Calculated properties

sapphire (Al₂O₃), N substitutional on O (N_O), charge +5, N relaxed off the site, like an interstitial beside a vacancy, no free-carrier scattering, 1e20 defects/cm³ / HSE06 (partly with r2SCAN force constants) + T-matrix and Boltzmann transport (remark: the same calculation in r2SCAN missed its lab check on dopants that give free carriers; the defect's scattering is probably a little low) / average phonon-defect relaxation rate 1/τ at 2 THz, force-constant change only 3.7 ns⁻¹ / average phonon-defect relaxation rate 1/τ at 3 THz, force-constant change only 20 ns⁻¹ / average phonon-defect relaxation rate 1/τ at 4 THz, force-constant change only 90 ns⁻¹ / average phonon-defect relaxation rate 1/τ at 6 THz, force-constant change only 390 ns⁻¹ / average phonon-defect relaxation rate 1/τ at 8 THz, force-constant change only 350 ns⁻¹ / average phonon-defect relaxation rate 1/τ at 12 THz, force-constant change only 340 ns⁻¹
diamond cubic Si, substitutional N (N_Si), neutral, 1 unpaired electron, N relaxed off the site, 1e20 defects/cm³ / PBEsol (partly with r2SCAN force constants) + T-matrix and Boltzmann transport (remark: the same calculation in r2SCAN missed its lab check; leaves out scattering by the defect's spin or reorientation; from a small supercell, whose images affect the defect strongly; sensitive to a small gap between the defect's levels) / average phonon-defect relaxation rate 1/τ at 1 THz, force-constant change only 0.25 ns⁻¹ / average phonon-defect relaxation rate 1/τ at 1.5 THz, force-constant change only 1.5 ns⁻¹ / average phonon-defect relaxation rate 1/τ at 2 THz, force-constant change only 6.6 ns⁻¹ / average phonon-defect relaxation rate 1/τ at 3 THz, force-constant change only 100 ns⁻¹ / average phonon-defect relaxation rate 1/τ at 4 THz, force-constant change only 100 ns⁻¹ / average phonon-defect relaxation rate 1/τ at 6 THz, force-constant change only 120 ns⁻¹
MgO [Fm-3m], P on O's site, neutral, 1 unpaired electron, 1e20 defects/cm³ / HSE06 (partly with r2SCAN force constants) + T-matrix and Boltzmann transport (remark: the same calculation in r2SCAN missed its lab check; leaves out scattering by the defect's spin or reorientation; the change in the bonds probably reaches beyond the atoms calculated) / average phonon-defect relaxation rate 1/τ at 2 THz, force-constant change only 1.9 ns⁻¹ / average phonon-defect relaxation rate 1/τ at 3 THz, force-constant change only 13 ns⁻¹ / average phonon-defect relaxation rate 1/τ at 4 THz, force-constant change only 62 ns⁻¹ / average phonon-defect relaxation rate 1/τ at 6 THz, force-constant change only 330 ns⁻¹ / average phonon-defect relaxation rate 1/τ at 8 THz, force-constant change only 220 ns⁻¹ / average phonon-defect relaxation rate 1/τ at 12 THz, force-constant change only 250 ns⁻¹
zinc-blende GaP, H in an interstitial position (Hᵢ), charge +1, no free-carrier scattering, 1e20 defects/cm³ / PBEsol (partly with r2SCAN force constants) + T-matrix and Boltzmann transport (remark: the same calculation in r2SCAN missed its lab check on dopants that give free carriers; the defect's scattering is probably a little low; rough, as an atom is too loosely held to be harmonic) / average phonon-defect relaxation rate 1/τ at 0.5 THz, force-constant change only 0.18 ns⁻¹ / average phonon-defect relaxation rate 1/τ at 1 THz, force-constant change only 6.2 ns⁻¹ / average phonon-defect relaxation rate 1/τ at 1.5 THz, force-constant change only 190 ns⁻¹ / average phonon-defect relaxation rate 1/τ at 2 THz, force-constant change only 74 ns⁻¹ / average phonon-defect relaxation rate 1/τ at 3 THz, force-constant change only 41 ns⁻¹
beta-Si₃N₄, O substitutional on N (O_N), 2c (on the threefold axis) N site, charge +1, no free-carrier scattering, 1e20 defects/cm³ / PBEsol (partly with r2SCAN force constants) + T-matrix and Boltzmann transport (remark: the same calculation in r2SCAN missed its lab check on dopants that give free carriers; the defect's scattering is probably a little low; this method makes the pure crystal's conductivity far too high) / average phonon-defect relaxation rate 1/τ at 2 THz, force-constant change only 0.032 ns⁻¹ / average phonon-defect relaxation rate 1/τ at 3 THz, force-constant change only 0.40 ns⁻¹ / average phonon-defect relaxation rate 1/τ at 4 THz, force-constant change only 0.37 ns⁻¹ / average phonon-defect relaxation rate 1/τ at 6 THz, force-constant change only 4.5 ns⁻¹ / average phonon-defect relaxation rate 1/τ at 8 THz, force-constant change only 14 ns⁻¹ / average phonon-defect relaxation rate 1/τ at 12 THz, force-constant change only 21 ns⁻¹
monoclinic ZrO₂ [P2₁/c, monoclinic], Mg substitutional on Zr (Mg_Zr), charge -2, no free-carrier scattering, 1e20 defects/cm³ / HSE06 (partly with r2SCAN force constants) + T-matrix and Boltzmann transport (remark: the same calculation in r2SCAN missed its lab check on dopants that give free carriers; the defect's scattering is probably a little low; the host's anharmonic force constants fit less well than usual) / average phonon-defect relaxation rate 1/τ at 1.5 THz, force-constant change only 4.4 ns⁻¹ / average phonon-defect relaxation rate 1/τ at 2 THz, force-constant change only 21 ns⁻¹ / average phonon-defect relaxation rate 1/τ at 3 THz, force-constant change only 120 ns⁻¹ / average phonon-defect relaxation rate 1/τ at 4 THz, force-constant change only 120 ns⁻¹ / average phonon-defect relaxation rate 1/τ at 6 THz, force-constant change only 110 ns⁻¹ / average phonon-defect relaxation rate 1/τ at 8 THz, force-constant change only 130 ns⁻¹
monoclinic HfO2 [P21/c], Al on Hf's site, charge +1, no free-carrier scattering, 1e20 defects/cm³ / PBEsol (partly with r2SCAN force constants) + T-matrix and Boltzmann transport (remark: the same calculation in r2SCAN missed its lab check on dopants that give free carriers; the defect's scattering is probably a little low; the host's anharmonic force constants fit less well than usual; rough, as a distortion around the defect is nearly unstable) / average phonon-defect relaxation rate 1/τ at 1.5 THz, force-constant change only 110 ns⁻¹ / average phonon-defect relaxation rate 1/τ at 2 THz, force-constant change only 29 ns⁻¹ / average phonon-defect relaxation rate 1/τ at 3 THz, force-constant change only 70 ns⁻¹ / average phonon-defect relaxation rate 1/τ at 4 THz, force-constant change only 81 ns⁻¹ / average phonon-defect relaxation rate 1/τ at 6 THz, force-constant change only 110 ns⁻¹ / average phonon-defect relaxation rate 1/τ at 8 THz, force-constant change only 120 ns⁻¹
β-SiC, Cl substitutional on C (Cl_C), charge +3, no free-carrier scattering, 1e20 defects/cm³ / PBEsol (partly with r2SCAN force constants) + T-matrix and Boltzmann transport (remark: the same calculation in r2SCAN missed its lab check on dopants that give free carriers; the defect's scattering is probably a little low; from a small supercell, whose images affect the defect strongly) / average phonon-defect relaxation rate 1/τ at 2 THz, force-constant change only 0.14 ns⁻¹ / average phonon-defect relaxation rate 1/τ at 3 THz, force-constant change only 0.80 ns⁻¹ / average phonon-defect relaxation rate 1/τ at 4 THz, force-constant change only 3.3 ns⁻¹ / average phonon-defect relaxation rate 1/τ at 6 THz, force-constant change only 50 ns⁻¹ / average phonon-defect relaxation rate 1/τ at 8 THz, force-constant change only 140 ns⁻¹ / average phonon-defect relaxation rate 1/τ at 12 THz, force-constant change only 81 ns⁻¹
cubic C [Fd3̄m, cubic], substitutional Mg (Mg_C), charge -2, no free-carrier scattering, 1e20 defects/cm³ / HSE06 (partly with r2SCAN force constants) + T-matrix and Boltzmann transport (remark: the same calculation in r2SCAN missed its lab check on dopants that give free carriers; from a small supercell, whose images affect the defect strongly) / average phonon-defect relaxation rate 1/τ at 4 THz, force-constant change only 0.44 ns⁻¹ / average phonon-defect relaxation rate 1/τ at 6 THz, force-constant change only 2.6 ns⁻¹ / average phonon-defect relaxation rate 1/τ at 8 THz, force-constant change only 11 ns⁻¹ / average phonon-defect relaxation rate 1/τ at 12 THz, force-constant change only 340 ns⁻¹ / average phonon-defect relaxation rate 1/τ at 16 THz, force-constant change only 180 ns⁻¹ / average phonon-defect relaxation rate 1/τ at 24 THz, force-constant change only 120 ns⁻¹
cubic InAs [F4̄3m, cubic], O substitutional on As (O_As), charge +1, no free-carrier scattering, 1e20 defects/cm³ / HSE06 (partly with r2SCAN force constants) + T-matrix and Boltzmann transport (remark: the same calculation in r2SCAN missed its lab check on dopants that give free carriers; the defect's scattering is probably a little low) / average phonon-defect relaxation rate 1/τ at 0.5 THz, force-constant change only 0.86 ns⁻¹ / average phonon-defect relaxation rate 1/τ at 1 THz, force-constant change only 96 ns⁻¹ / average phonon-defect relaxation rate 1/τ at 1.5 THz, force-constant change only 39 ns⁻¹ / average phonon-defect relaxation rate 1/τ at 2 THz, force-constant change only 71 ns⁻¹
beta-Ga₂O₃ [C2/m, monoclinic], Se substitutional on O (Se_O), threefold (two octahedral Ga neighbors) O site, neutral, 1e20 defects/cm³ / HSE06 (partly with r2SCAN force constants) + T-matrix and Boltzmann transport (remark: the same calculation in r2SCAN missed its lab check) / average phonon-defect relaxation rate 1/τ at 1.5 THz, force-constant change only 1.1 ns⁻¹ / average phonon-defect relaxation rate 1/τ at 2 THz, force-constant change only 6.2 ns⁻¹ / average phonon-defect relaxation rate 1/τ at 3 THz, force-constant change only 33 ns⁻¹ / average phonon-defect relaxation rate 1/τ at 4 THz, force-constant change only 90 ns⁻¹ / average phonon-defect relaxation rate 1/τ at 6 THz, force-constant change only 70 ns⁻¹
wurtzite AlN [P63mc], interstitial Zn, neutral, 1e20 defects/cm³ / r2SCAN + T-matrix and Boltzmann transport (remark: this method missed its lab check) / average phonon-defect relaxation rate 1/τ at 2 THz, force-constant change only 0.38 ns⁻¹ / average phonon-defect relaxation rate 1/τ at 3 THz, force-constant change only 2.5 ns⁻¹ / average phonon-defect relaxation rate 1/τ at 4 THz, force-constant change only 40 ns⁻¹ / average phonon-defect relaxation rate 1/τ at 6 THz, force-constant change only 130 ns⁻¹ / average phonon-defect relaxation rate 1/τ at 8 THz, force-constant change only 160 ns⁻¹ / average phonon-defect relaxation rate 1/τ at 12 THz, force-constant change only 180 ns⁻¹